Calculated properties

Compound	Case	Method	Remark	Isotropic hyperfine constant a_iso for C1̄3 on the atom carrying the most spin, charge state 0 [MHz]
interstitially incorporated C close to where the SiO₂ film meets the 4H-SiC(112̄0) substrate	4H-SiC, 6.3 Å in from interface 2, coordinated by 1 C and 2 Si when charged +2 and by 1 C and 3 Si when charged -2	HSE06	one site in one model; this method missed its lab check	18.2